Computed values

rigid-ion Morse (force field) run on anticotunnite Li2O(010) slab, 6.2 Å slab finished: surface energy = 0.9 J/m²
HSE06 hybrid DFT run on AgAuPdSn(11-20) slab (P3m1), 7.7 Å slab (remark: doubtful: it includes the strain energy of another functional's geometry) finished: surface energy = 0.7 J/m²
r2SCAN+SOC run on NbCuTe2(001) slab (P2_1/m), 6.9 Å slab finished: surface energy = 0.5 J/m²
HSE06 hybrid DFT run on CoPt2Ni(10-10) slab (R-3m), 7.7 Å slab (remark: doubtful: it includes the strain energy of another functional's geometry) finished: surface energy = 1.9 J/m²
HSE06 hybrid DFT run on Ti5Au2Al (I4/mmm), (100) surface, 10.0 Å film (remark: doubtful: it includes the strain energy of another functional's geometry) finished: surface energy = 1.8 J/m²
PET-OMat-S (machine-learned potential) run on Ca2MgAsSb(100) slab (Cmc2_1), 4.4 Å slab finished: surface energy = 0.6 J/m²
HSE06 hybrid DFT run on NiAu2Sb6 (P-31m), (11-20) surface, 6.8 Å film (remark: doubtful: it includes the strain energy of another functional's geometry) finished: surface energy = 0.4 J/m²
r2SCAN meta-GGA run on CsClF6(11-20) slab (R-3m), 5.7 Å slab finished: surface energy = 0.1 J/m²
DFT-LDA run on YFeAl4 (Pmma), (001) surface, 20.0 Å film (remark: doubtful: it includes the strain energy of another functional's geometry) finished: surface energy = 1.6 J/m²
PET-OMat-S (machine-learned potential) run on Zn2VO4(100) slab (C2/m), 15.2 Å slab finished: surface energy = 0.5 J/m²
HSE06 hybrid DFT run on ZrTiSb2(001) slab (P2_1), 11.0 Å slab (remark: doubtful: it includes the strain energy of another functional's geometry) finished: surface energy = 1.5 J/m²
DFT (PBEsol) run on Ir4CuAl5 (P4/mmm), (110) surface, 8.4 Å film finished: surface energy = 2.0 J/m²
HSE06 hybrid DFT run on Sc2NiAl (P4/mmm), (110) surface, 4.5 Å film (remark: doubtful: it includes the strain energy of another functional's geometry) finished: surface energy = 1.4 J/m²
DFT-LDA run on Mg2CdHgSe4(11-20) slab (P3m1), 8.6 Å slab (remark: doubtful: it includes the strain energy of another functional's geometry) finished: surface energy = 0.5 J/m²
HSE06 hybrid DFT run on Sc2Sb(101) slab (P4/nmm), 11.0 Å slab (remark: doubtful: it includes the strain energy of another functional's geometry) finished: surface energy = 1.5 J/m²
MS2 run on Pb3Sn3SeTe5(110) slab (P2/m), 11.6 Å slab (remark: doubtful: it includes the strain energy of another functional's geometry) finished: surface energy = 0.4 J/m²
r2SCAN+rVV10 run on LaCo2AsN(100) slab (Cmcm), 3.7 Å slab finished: surface energy = 1.6 J/m²
HISS run on Mg2Zn3S5(100) slab (Imm2), 3.9 Å slab (remark: doubtful: it includes the strain energy of another functional's geometry) finished: surface energy = 0.5 J/m²
HSE06 hybrid DFT run on TiNbVIr(110) slab (F-43m), 10.9 Å slab (remark: doubtful: it includes the strain energy of another functional's geometry) finished: surface energy = 2.6 J/m²
optPBE-vdW run on Ni2CuAl(110) slab (Pmmm), 6.2 Å slab finished: surface energy = 1.7 J/m²
r2SCAN+rVV10 run on Ti3Ni2(110) slab (P4/mmm), 6.3 Å slab finished: surface energy = 2.1 J/m²
r2SCAN meta-GGA run on Sc5Al3(110) slab (P4/mmm), 4.4 Å slab finished: surface energy = 1.3 J/m²
PET-OMat-S (machine-learned potential) run on CaIr2O6(10-11) slab (P-31m), 9.9 Å slab finished: surface energy = 0.8 J/m²
r2SCAN+D3(BJ) run on InGa2BAs4(11-20) slab (R3m), 9.8 Å slab (remark: doubtful: it includes the strain energy of another functional's geometry) finished: surface energy = 0.6 J/m²